First-principles data

With PBE, we obtain for Ta2 Zr1 (I4/mmm) (-1.5% uniaxial strain along [001]) a calculated energy band gap of 0.00 eV.
Calculations on Nb1 Si6 Ti1 V1 (P2) with r2SCAN yield a calculated energy band gap of 0.00 eV.
Calculations on cristobalite-type boron arsenate (I-4) (+3% uniaxial strain along [110], other dimensions held) with PBE (remark: without LO-TO splitting) yield a highest phonon wavenumber at q = 0 (without LO–TO splitting) of 925 cm-1.
With r2SCAN, we obtain for Ni3 O8 Sn1 Te1 (Fdd2) a net magnetic moment μ of 0.15 μB/atom.
Calculations on Al1 Ga1 Ni6 (P4/mmm) (at 1.5 GPa) with WC yield a net magnetic moment μ of 0.16 μB/atom.
Calculations on Ga1 In1 Se3 (Cm) with PET-MAD-S 1.6 (machine-learned potential) (remark: doubtful: it relaxed to a cell whose proportions differ from the given one's by over 8%; without LO-TO splitting) yield a highest phonon wavenumber at q = 0 (without LO–TO splitting) of 262 cm-1.
With HSE03, we obtain for Ba1 O6 Pb1 Ti2 (Amm2) (-0.75% biaxial strain in the (001) plane) a calculated E_g (direct) of 3.470 eV.
Calculations on Mn2As (P4/nmm) with PBE yield a DOS near E_F (about ±0.4 eV) of 0.930 states/eV per atom and a largest atomic spin magnetic moment of 2.324 μB. As measured, Mn2As (phase not stated) has an ordered moment of 3.5 μB (for Mn, site II, neutron diffraction).
With HSE06@PBE, we obtain for rock-salt silver chloride a calculated energy band gap of 2.34 eV. Experimentally, it has a band gap of 3.25 eV (NaCl structure, indirect, at low temperature).
Calculations on CdI2-type magnesium iodide (-1.6% biaxial strain in the (0001) plane) with r2SCAN+D3(BJ) yield a frequency of the lowest Γ-point optical mode (negative values denote imaginary frequencies) of 67.49 cm-1.
Calculations on InGa3O6 (Cm) with r2SCAN (remark: doubtful) yield a harmonic mean of the directional hole effective masses of 3.721 m_e.
Calculations on α-nickel(II) sulfide (+3.6% biaxial strain in the (0001) plane, other dimensions held) with PBE yield an average nearest-neighbor distance of 2.438 Å, a smallest first-neighbour distance of sulfur of 2.438 Å and a d_max from S to its first coordination shell of 2.438 Å.
With PBE+D3(BJ), we obtain for Bi2 Br1 I1 O2 (P4mm) an enthalpy of formation of -1.25 eV per atom.
Calculations on Ge1 Ni4 Si3 (P2_1) with PBE yield an enthalpy of formation of -0.33 eV per atom.
With r2SCAN+D3(BJ)-ATM, we obtain for HfZr4O10 (R-3m) an average electron effective mass of 0.93 m_e.
With PBEsol, we obtain for B2 AuZn (Pm-3m) (-2.4% biaxial strain in the (001) plane) a DOS near E_F (about ±0.2 eV) of 0.233 states/eV per atom, a ⟨v_F⟩ of 15.20 10⁵ m/s and an average in-plane stress (σ_xx + σ_yy)/2 (tensile > 0) of -0.860 GPa.